Calculations on an H atom (of a hydroxyl; nearest O at 1.010 and 1.56 Å; its O has Zn at 1.99 Å (which has 4 O), In at 2.17 Å (5 O), In at 2.59 Å (6 O)) at interstitial H (charge +1; as a hydroxyl; nearest metals Zn at 2.4 Å, In at 2.6 Å, In at 2.7 Å, Zn at 2.8 Å and Ga at 2.9 Å) in amorphous In-Ga-Zn oxide (In:Ga:Zn = 2:2:1) with r2SCAN (remark: such values missed their lab check, which had only other elements; a learned potential made the glass) yield an electric quadrupole coupling constant C_Q of the ²H nucleus of 0.171 MHz and an asymmetry parameter of the nuclear quadrupole interaction of 0.04.

With HSE06 ΔSCF on r2SCAN geometries, we obtain for the point defect Nb<sub>Ga</sub> in α-gallium nitride (charge +2, atom: N with 1 Nb at 1.95 Å and 3 Ga at 2.03 Å, 1.9 Å from the defect) (remark: such values missed their lab check) a N 1s core-level shift (CLS) referenced to the ideal bulk crystal of 1.30 eV.